NbSi₂ (No. 180), random vacancies on the Si sublattice, Si-site fraction 18%, overall site fraction 12.2/100; DFT (PBEsol) (remark: many defects may have changed form on relaxing; not fully relaxed); typical spacing from one niobium atom to the closest other niobium atom: 3.13 Å; typical distance d(Nb–Si) to the closest Si atom: 2.57 Å; typical spacing from one silicon atom to the closest other silicon atom: 2.52 Å
vacant O site in amorphous In–Zn oxide (In:Zn = 5:1), number of atoms: 174, sample index: 2; HISS (remark: a learned potential made the glass; not checked against measurements); EC − ε(+2/0) with each charge state at its lowest-energy site: -0.03 eV
ScRe2 (P63/mmc), r2SCAN structure; r2SCAN + Boltzmann transport with a constant relaxation time (remark: this method missed its lab check on Hall coefficients for a constant mean free path; the mean Hall coefficient's sign depends on the scattering that is assumed); ordinary Hall coefficient for B ∥ a and ωcτ ≪ 1 at 295 K (RH < 0 for electrons): -0.562 ×10⁻¹⁰ m³/C; ordinary weak-field Hall coefficient at 295 K with the field along the c axis (negative for electron-like carriers): 5.81 ×10⁻¹⁰ m³/C; 295 K ordinary Hall coeff. (low field, avg. over directions, − for electrons, + for holes): 1.56 ×10⁻¹⁰ m³/C
bcc molybdenum (110) junction containing 7.1 fluorine atoms per square nanometre at the interface, stacking from bottom to top, close-packed rows parallel; r2SCAN meta-GGA (remark: an idealized interface); mean net Bader charge on interlayer F: -0.77 e; nearest-neighbor F-Mo distance (shortest): 2.08 Å
amorphous In-Ga-Zn oxide (In:Ga:Zn = 3:1:2), O atom (of a hydroxyl; neighbours Ga at 1.94 Å (which has 5 O), In at 2.26 Å (7 O); H at 0.975 Å; 0.97 Å from the defect) at interstitial H (charge -1; as a hydroxyl; nearest metals Ga at 2.4 Å, In at 2.6 Å, Zn at 2.7 Å, In at 2.7 Å and In at 2.9 Å); r2SCAN meta-GGA (remark: not checked against measurements; a learned potential made the glass; metals trap two of the electrons, and in HSE06 such forms are almost never as stable as charge +1; includes a lasting rearrangement of the glass; without the cell's charged background, about 0.2 eV higher per unit of positive charge; with the core hole its sign may differ); initial-state O 1s core-level binding energy shift relative to the O average in the defect-free film: 0.59 eV; ΔEB(O 1s, initial state) with respect to the same site in the defect-free cell: 0.96 eV
clean tungsten (110) surface, reaction MoCl5 → MoCl5* (between the inhibitors) at a full inhibitor layer of hexanethiol (bound by HexSH → C6H13S* + ½ H2; 6.1 per nm²), less one molecule per cell,, supercell area of 1.48 nm²; r2SCAN+rVV10 (remark: not checked against measurements; the inhibitors move aside, over an unknown barrier; the reference layer relaxed to a lower form); energy change of reaction from isolated reactants to adsorbed products: -3.87 eV
amorphous InGaZnO_x (In/Ga/Zn molar ratio 1/1/2), In atom (bonded to 5 O; 3.83 Å from the defect) at an O vacancy holding two H (charge +2; as one H on metal and a hydroxyl; the missing O was bonded to 3 In and 1 Zn; nearest metals Zn at 1.9 Å, In at 2.0 Å, In at 2.3 Å, In at 2.9 Å and Zn at 3.7 Å); r2SCAN meta-GGA (remark: not checked against measurements; a learned potential made the glass; without the cell's charged background, about 0.2 eV higher per unit of positive charge; with the core hole its sign may differ); initial-state In 1s core-level binding energy shift relative to the In average in the defect-free film: 0.20 eV; ΔEB(In 1s, initial state) with respect to the same site in the defect-free cell: 0.04 eV
isolated system of one neutral nickel atom and one neutral tantalum atom, lowest state found, E(AB) − E(A) − E(B); scalar-relativistic r2SCAN (remark: not checked against measurements); interaction energy ΔE_int at 0.8 Å: 390.5 eV; interaction energy ΔE_int at 0.9 Å: 224.0 eV